Simulation summary

With r2SCAN+rVV10 with HSE06 band edges, we obtain for interstitial Mn in Ge4Se3S [P-1] (an ordered alloy, in the growth that favours it most, with chemical potentials relative to the elements of -1.8 eV for Mn) (remark: a lower state may be missing; the defect may not keep this charge in a larger cell; not checked against measurements) a formation energy with Fermi level at valence band top (charge +3) of 1.32 eV.
With optB88-vdW//rev-vdW-DF2, we obtain for the reaction Ir(C2H4)2(acac)(g) + 9/2 CH3OH(g) → Ir(s) + Hacac(g) + 9/2 HCHO(g) + 4 CH4(g) (Hacac: acetylacetone (enol), acac: acetylacetonate) (remark: this method missed its lab check, putting depositions too far uphill) an electronic reaction energy of -0.01 eV, a reaction free energy with each gas at 1 bar (200 °C) of -3.28 eV, a reaction free energy with each gas at 1 bar (300 °C) of -3.83 eV and a reaction free energy with each gas at 1 bar (400 °C) of -4.38 eV.
With DD-PBE0 on HSE06 geometries, we obtain for Au_{C} in C [Fd-3m, #227] (charge +1, spin 1, about C3v symmetry, nucleus: C with 4 C at 1.51 to 1.56 Å and 1 Au at 2.52 Å, 2.52 Å from the atom with the most spin, mean of 3 alike) an isotropic ¹³C hyperfine coupling a of -6.60 MHz, an axial ¹³C hyperfine coupling b (A∥ = a + 2b) of 0.53 MHz and a net spin on the atom (in its Voronoi cell) of -0.002 electrons.
With r2SCAN-D4//ωB97X-D3(BJ), we obtain for the pre-reaction complex for the gas-phase abstraction reaction Ta(CH3O)5 + O → Ta(CH3O)4(HCHO) + OH (triplet) (remark: not checked against measurements) an enthalpy at 298 K relative to the separated reactants of -117.4 kJ/mol.